Simulation summary

When O2Rb2 [P-62m, no. 189] is calculated with r2SCAN+rVV10, the density is 4.13 g cm⁻³, the signed distance to the hull of all other phases (positive above) is 28 meV per atom and the cohesion energy is 3.00 eV per atom. Measurements on O2Rb2 (Immm) find a density of 3.6 g/cm³.

When BrGaTe [P3m1, no. 156] (start: r²SCAN) is calculated with G₀W₀@r2SCAN, the smallest vertical quasi-particle gap at the G₀W₀ level with an r²SCAN reference is 3.10 eV and the energy of the minimum direct gap above Eg in r²SCAN-based G₀W₀ is 0.00 eV.

When Pt2Ga3Al [Pn-3m] is calculated with r2SCAN+rVV10, the density is 10.10 g cm⁻³, the signed distance to the hull of all other phases (positive above) is 15 meV per atom, the cohesion energy is 4.87 eV per atom and the total DOS at the Fermi energy is 0.37 per eV per atom.

We ran r2SCAN meta-GGA on AlNaTe2 [Pna2_1, no. 33] and found that its density is 3.69 g cm⁻³, its signed distance to the hull of all other phases (positive above) is 10 meV per atom and its cohesion energy is 3.13 eV per atom.